Computed values

[HSE06] LiReO3 [R3c]: calculated smallest direct gap = 0.73 eV
[HSE06] CsLiCaCl4 [P21/m]: calculated smallest direct gap = 6.51 eV, calculated SOC-corrected band gap = 6.50 eV
[HSE06] NdSI [R-3m] (remark: 4f levels left out): calculated smallest direct gap = 3.59 eV, calculated SOC-corrected band gap = 3.17 eV, calculated minimum vertical band gap in the presence of SOC = 3.48 eV
[HSE06] Cd2CoNpO6 [P21/c]: calculated smallest direct gap = 3.07 eV